Q: What does DFT-PBE give for CoCuAl(11-20) surface in P3m1, no. 156 (film 6.7 angstroms in thickness)?
A: The E_surf is 1.43 J m⁻².

Task: estimate the DFT (LDA) result for the (001) surface of rutile HfO2 in P42/mnm (8.0 Å film) (remark: doubtful: it includes the strain energy of another functional's geometry).
Answer: E_surf 2.38 J m⁻²